compound	space group	theory	result	measured
YSi3	No. 139	r2SCAN+rVV10	mass density 4.10 g/cm³; E_compound − E_competing phases 146 meV/atom; cohesive energy 5.05 eV per atom; total DOS at the Fermi energy 0.34 per eV per atom	-
Bi3W2SbO12	No. 1	r2SCAN+rVV10	mass density 8.98 g/cm³; E_compound − E_competing phases 7 meV/atom; cohesive energy 5.27 eV per atom	-
zinc-blende cadmium selenide	No. 216	r2SCAN+rVV10	mass density 5.60 g/cm³; E_compound − E_competing phases -376 meV/atom; cohesive energy 2.74 eV per atom	density 5.67 g/cm³ (zincblende); CdSe (P63mc): cohesive energy 108.8 kcal/mol (atomization energy per formula unit)
La3SCl3	No. 214	r2SCAN+rVV10	mass density 4.81 g/cm³; E_compound − E_competing phases -6 meV/atom; cohesive energy 5.16 eV per atom; total DOS at the Fermi energy 0.42 per eV per atom	-
Cu2MgSiS4	I-42m	r²SCAN	mass density 3.44 g/cm³; E_compound − E_competing phases 3 meV/atom; cohesive energy 4.09 eV per atom	Cu2MgSiS4 (phase not stated): density 3.392 g/cm³ (X-ray density, orthorhombic)
CsCu5Se3	No. 51	r²SCAN	mass density 6.16 g/cm³; E_compound − E_competing phases 10 meV/atom; cohesive energy 3.50 eV per atom	-
V2SiO5	No. 141	r²SCAN	mass density 3.90 g/cm³; E_compound − E_competing phases 4 meV/atom; cohesive energy 6.30 eV per atom	-
K2MnSe2	Ibam	r2SCAN+rVV10	mass density 3.29 g/cm³; E_compound − E_competing phases -37 meV/atom; cohesive energy 3.43 eV per atom	-
Al2SnO5	No. 58	r²SCAN	mass density 4.19 g/cm³; E_compound − E_competing phases 224 meV/atom; cohesive energy 5.63 eV per atom	-
CaLaAgF6	No. 143	r²SCAN	mass density 5.38 g/cm³; E_compound − E_competing phases 15 meV/atom; cohesive energy 5.23 eV per atom	-
La4CoBi2	No. 139	r2SCAN+rVV10	mass density 7.73 g/cm³; E_compound − E_competing phases 17 meV/atom; cohesive energy 4.62 eV per atom; total DOS at the Fermi energy 0.74 per eV per atom	-
PrNdCo4	No. 47	r²SCAN	mass density 7.56 g/cm³; E_compound − E_competing phases 17 meV/atom; total DOS at the Fermi energy 0.25 per eV per atom	-